Calculated properties

With DFT-r2SCAN, we obtain for Ba2ZnSb2 (space group Ibam) an E_f of -1.08 eV/atom.
With DFT-r2SCAN, we obtain for tetragonal Ir3 Li1 Pu4 (space group I4/mcm) (remark: the magnetic order is undecided) a net magnetic moment μ of 0.00 Bohr magnetons per atom.
With DFT-r2SCAN, we obtain for orthorhombic Ge4 Ni4 Sc3 (space group Immm) a ratio of the two largest principal plasma energies (smaller/larger) of 0.77, a total solar absorptance of a smooth, flat surface of 49 %, a visible light transmittance of a film 10 nm thick of 22 %, a plasmonic quality factor −ε1/ε2 at 633 nm of 0.00, a reflectance R at λ = 633 nm of 50 % and an absolute reflectance anisotropy between polarizations at 633 nm of 2 points.
Calculations on rhombohedral C2 Nb1 Zr1 (space group R-3m) with DFT-r2SCAN yield a ħω_p (r²SCAN) of 5.69 eV, an electrical resistivity of a square nanowire 8 nm wide at 300 K (r2SCAN) of 35.0 μΩ-cm, a ρph(77 K) from Ziman's formula with r2SCAN of 2.10 μΩ-cm, a r2SCAN Drude scattering time τ at 300 K of 6.6 fs, a phonon-limited temperature coefficient of resistivity α (r2SCAN, 300 K) of 0.449 % per K and a resistivity anisotropy ρ_max/ρ_min (r2SCAN) of 1.19.
Calculations on W2SiB2 (space group Cmmm) with DFT-r2SCAN yield an E_f of -0.14 eV/atom.
Calculations on cubic Al8 Fe5 (space group I-43m) with DFT-r2SCAN yield a computed bandgap of 0.00 eV.
With DFT-r2SCAN, we obtain for Sc3Co2Ga9 (space group Immm) a B0 of 105 GPa.
Calculations on triclinic Cu1 Hg1 Mn2 O6 (space group P1) with r2SCAN+U yield an E_f of -1.30 eV/atom.